Calculated properties

| compound | symmetry | system | theory | remark | transverse ordinary magnetoresistance Δρ/ρ$_{0}$ (three-axis mean, B × mean free path = 100 T·nm) [%] | transverse ordinary magnetoresistance Δρ/ρ$_{0}$ (three-axis mean, B × mean free path = 1000 T·nm) [%] | ordinary (orbital) longitudinal magnetoresistance averaged over three axes at a field–mean-free-path product of 100 T nm [%] | ordinary (orbital) longitudinal magnetoresistance averaged over three axes at a field–mean-free-path product of 1000 T nm [%] |
|---|---|---|---|---|---|---|---|---|
| B$_{2}$LaRh$_{3}$ | P6/mmm, hexagonal | r2SCAN-relaxed structure | r²SCAN + Boltzmann transport with a constant mean free path | not checked against measurements | 0.84 | 36 | 0.38 | 11 |
| LiYGa4 | P-6m2 | r2SCAN structure | r²SCAN+SOC + Boltzmann transport with a constant mean free path | not checked against measurements | 2.6 | 150 | 0.27 | 5.6 |
| LaZn$_{5}$ | P6/mmm, hexagonal | r2SCAN-relaxed structure | PBEsol + Boltzmann transport with a constant mean free path | not checked against measurements | 1.9 | 44 | 0.80 | 16 |
| GePdTi | Pnma, orthorhombic | geometry optimized at the r²SCAN level, axis convention b < a < c | r²SCAN + Boltzmann transport with a constant mean free path | not checked against measurements; its Fermi surface is small, so slight doping could change this greatly | 5.8 | 200 | 0.93 | 17 |
| ZrW2 | Fd-3m | r2SCAN structure | r²SCAN+SOC + Boltzmann transport with a constant mean free path | not checked against measurements | 0.69 | 26 | 0.12 | 4.5 |
| Heusler CuRh$_{2}$Sn | Fm-3m, cubic | r2SCAN-relaxed structure | r²SCAN + Boltzmann transport with a constant mean free path | not checked against measurements | 0.41 | 16 | 0.071 | 1.7 |
| Al$_{2}$LiPd | Fm-3m, cubic | r2SCAN-relaxed structure | LAK + Boltzmann transport with a constant mean free path | not checked against measurements | 0.73 | 18 | 0.35 | 15 |
| half-Heusler MgPdSb | F-43m, cubic | r2SCAN-relaxed structure | PBEsol + Boltzmann transport with a constant mean free path | not checked against measurements | 0.80 | 21 | 0.98 | 20 |